{"compound": "Fd-3m YIr2(100) on I-4 ZnAl2Se4(100)", "method": "r2SCAN+rVV10", "shortest interfacial contact distance [Å]": 2.41, "interface dipole potential [eV]": -2.00}
{"compound": "Pnnm Pd2B(010) on Cmcm SnSe(010)", "method": "r2SCAN+rVV10", "shortest interfacial contact distance [Å]": 2.61, "interface dipole potential [eV]": 0.57}